Computed values

Zn on the In site in Rb₂NaInI₄ [P2/m, #10] (1 in 4) was studied in r2SCAN, where its substitution energy E_sub equals 1.50 eV.